First-principles data

* initially unterminated α-Al2O3(0001) carrying O-to-2 Cl replacements at 2.9 per nm², recoil ejection of AlCl from the surface, kick along the outward normal to the group fragment of 1 Al and 1 Cl as a whole with ligands that it shared with its neighbours, which has 3 Al-O and 1 Cl-Al bonds to the surface and whose Al lies 2.31 Å below the highest atom, 1.37 nm² cell at 0 K, one trajectory after a recoil of 22.56 eV: r2SCAN molecular dynamics kinetic energy of the fragment of 1 Al and 1 Cl along the normal (at 60.58 fs) 6.22 eV, kinetic energy of the fragment of 1 Al and 1 Cl along the normal (at 72.69 fs) 5.96 eV, kinetic energy of the fragment of 1 Al and 1 Cl along the normal (at 85.25 fs) 5.76 eV, kinetic energy of the fragment of 1 Al and 1 Cl along the normal (at 96.45 fs) 5.62 eV